Mg₂TiGeO₆ (R3, rhombohedral); rigid-ion Morse (force field); shear modulus (Hill average): 84.62 GPa; Young's modulus (Hill average): 218.7 GPa; highest zone-centre vibration of the computed cell: 830.8 cm⁻¹; Poisson's ratio (Hill average): 0.292; longitudinal speed of sound in a polycrystal: 8.191 km/s; transverse speed of sound in a polycrystal: 4.437 km/s
Cs₂Na₂HgAs₂ (R3̄m, rhombohedral); GW (G0W0 from HSE06); computed smallest direct gap: 1.734 eV
RbBaSrO₆I (R3, rhombohedral); HSE06; computed smallest direct gap: 4.024 eV
SrGa₂Bi (P4/mmm, tetragonal), at the lattice parameters of SrSn₂Bi; LAK; density of states within about 0.2 eV of the Fermi level: 0.400 states/eV per atom
TiCoCuAl (Pmm2, orthorhombic); WC; computed band gap: 0.0 eV
Ta₂NbV₃Mn₆ (Cmmm, orthorhombic); r2SCAN; density of states within about 0.4 eV of the Fermi level: 0.355 states/eV per atom; highest zone-centre vibration of the computed cell: 353.7 cm⁻¹; energy of mixing from NbVMn2 and TaVMn2 in the P4/mmm structure: 0.445 meV/atom
MoSiB₄ (Immm, orthorhombic); BEEF-vdW; formation energy: 0.1 eV per atom
In4AlAs5 (I-4m2); LDA (remark: doubtful: it includes the strain energy of another functional's geometry); formation energy: -0.3 eV per atom
MgZn3Te4 (Amm2); r2SCAN; static dielectric constant: 10
Ag2CdPbS2Se2 (Fmm2); r2SCAN+D3(BJ) (remark: doubtful: it includes the strain energy of another functional's geometry); formation energy: -0.3 eV per atom
Y4VP2Se (P2/m); PBEsol; longitudinal speed of sound in a polycrystal: 4.997 km/s; transverse speed of sound in a polycrystal: 2.685 km/s; elastic Debye temperature: 313.4 K
Li₃PTeSe₃ (Cm, monoclinic); r2SCAN; shortest distance from Te to its first shell of neighbours: 2.461 Å; longest distance from Te to its first shell of neighbours: 2.955 Å